With DFT-r2SCAN, we obtain for tetragonal AgAl2Cr in P4/mmm a permittivity at 633 nm (ε1) of 5.7 and a permittivity at 633 nm (ε2) of 19.